Ru3PtPdNi (Pmm2); PBE; volume per atom: 13.9 Å³/atom
Cr3Fe2B (P4132); PBE; largest local magnetic moment (spin contribution): 1.890 μB